First-principles data

r2SCAN on HSE06 geometries run on 2H-AlN, Zr–Hf defect pair (ZrAl–HfAl), charge +1, spin 1/2, about C1 symmetry, nucleus: Al with 4 N at 1.88 to 1.90 Å, 5.43 Å from the atom with the most spin, mean of 2 alike (remark: the isotropic part lacks core polarization) finished: ²⁷Al isotropic hyperfine coupling constant = 13.8 MHz, b(²⁷Al) = (A∥ − A_iso)/2 = 0.77 MHz
PBEsol on HSE06 geometries run on θ-Al2O3 (C2/m), N on O's site next to N on O's site, charge +1, spin 1/2, on the O site with 3 Al at a mean 1.79 Å and the O site with 3 Al at a mean 1.79 Å, about C2h symmetry, nucleus: Al with 5 O at 1.85 to 2.00 Å and 1 N at 2.04 Å, 2.04 Å from the atom with the most spin, mean of 2 alike (remark: this charge is never the stable one; the isotropic part lacks core polarization) finished: ²⁷Al isotropic hyperfine coupling constant = -10.9 MHz, b(²⁷Al) = (A∥ − A_iso)/2 = 0.47 MHz